Calculated properties

At the r²SCAN molecular dynamics level, the recoil ejection of HfCl from the surface of initially bare monoclinic HfO2(-111), then modified (added HCl: 0.8 per nm²) (kick along the outward normal to the group HfCl as a whole with ligands that it shared with its neighbours, which has 6 Hf-O and 2 Cl-Hf bonds to the surface and whose Hf lies 1.82 Å below the highest atom, 1.31 nm² cell at 0 K, one trajectory after a recoil of 22.91 eV) shows an angle of its flight from the normal (as the HfClO2 comes clear) of 34 degrees, a kinetic energy of its lateral motion (as the HfClO2 comes clear) of 0.85 eV, a kinetic energy of its rotation and vibration (as the HfClO2 comes clear) of 2.97 eV, a kinetic energy of the slab (as the HfClO2 comes clear) of 2.13 eV and a largest displacement in the slab (as the HfClO2 comes clear) of 0.81 Å.